First-principles data

We ran r2SCAN + spin-orbit coupling on rhombohedral Mn4NbSc (#160) and found that its orbital moments (spins along c, Sc) is -0.005 μB and its orbital moments (spins along a, Sc) is -0.006 μB. When tetragonal MnTa8 (#139) is calculated with r2SCAN + spin-orbit coupling, the orbital moments (spins along a, Mn) is -0.047 μB. When orthorhombic AlCrW2 (#71) is calculated with r2SCAN + spin-orbit coupling, the orbital moments (spins along a, W) is 0.000 μB, the orbital moments (spins along a, Cr) is 0.024 μB, the orbital moments (spins along a, Al) is -0.004 μB, the orbital moments (spins along c, W) is -0.004 μB, the orbital moments (spins along c, Cr) is 0.003 μB and the orbital moments (spins along c, Al) is 0.000 μB. When tetragonal PtCo (#129) is calculated with r2SCAN + spin-orbit coupling, the orbital moments (spins along c, Co) is 0.067 μB, the orbital moments (spins along c, Pt) is 0.080 μB, the orbital moments (spins along a, Co) is 0.065 μB and the orbital moments (spins along a, Pt) is 0.085 μB. We ran r2SCAN + spin-orbit coupling on tetragonal FeCrCaC2 (#119) and found that its orbital moments (spins along c, Cr) is 0.014 μB and its orbital moments (spins along c, Fe) is 0.024 μB. We ran r2SCAN + spin-orbit coupling on hexagonal Fe3MoSc2 (#194) and found that its orbital moments (spins along c, Fe) is 0.044 μB and its orbital moments (spins along a, Fe) is 0.047 μB. We ran r2SCAN + spin-orbit coupling on rhombohedral AlCo8Sc3 (#160) and found that its orbital moments (spins along c, Al) is -0.004 μB and its orbital moments (spins along a, Al) is -0.004 μB. When tetragonal Ru2MnZr (#123) is calculated with r2SCAN + spin-orbit coupling, the orbital moments (spins along c, Mn) is 0.027 μB, the orbital moments (spins along c, Ru) is 0.018 μB, the orbital moments (spins along a, Mn) is 0.028 μB and the orbital moments (spins along a, Ru) is 0.026 μB. When TaVO4 (C2/m) is calculated with r2SCAN + spin-orbit coupling, the orbital moments (spins along [−0.32 −0.21 1], Ta) is -0.005 μB, the orbital moments (spins along [−0.32 −0.21 1], V) is -0.042 μB, the orbital moments (spins along [−0.02 1 0.03], Ta) is -0.006 μB and the orbital moments (spins along [−0.02 1 0.03], V) is -0.048 μB. When tetragonal AlGaNi2Fe2Ti2 (#115) is calculated with r2SCAN + spin-orbit coupling, the orbital moments (spins along c, Fe) is 0.024 μB and the orbital moments (spins along a, Fe) is 0.026 μB. We ran r2SCAN + spin-orbit coupling on monoclinic Pt4Pd2V (#12) and found that its orbital moments (spins along [0.53 0 1], V) is 0.048 μB, its orbital moments (spins along [0.53 0 1], Pd) is 0.006 μB and its orbital moments (spins along b, Pd) is -0.002 μB. We ran r2SCAN + spin-orbit coupling on Fe2VSn (Fm-3m) and found that its orbital moments (spins along c, Fe) is 0.050 μB and its orbital moments (spins along a, Fe) is 0.053 μB. When orthorhombic CoVTi (#63) is calculated with r2SCAN + spin-orbit coupling, the orbital moments (spins along b, Ti) is -0.013 μB and the orbital moments (spins along a, Ti) is -0.010 μB. When tetragonal AgPt3Fe2 (#123) is calculated with r2SCAN + spin-orbit coupling, the orbital moments (spins along c, Fe) is 0.063 μB and the orbital moments (spins along a, Fe) is 0.056 μB. When monoclinic VLiCl3 (#12) is calculated with r2SCAN + spin-orbit coupling, the orbital moments (spins along [0.32 0 1], V) is -0.024 μB. We ran r2SCAN + spin-orbit coupling on tetragonal WMnCu6Se8 (#115) and found that its orbital moments (spins along c, Mn) is 0.039 μB and its orbital moments (spins along [110], Mn) is 0.041 μB.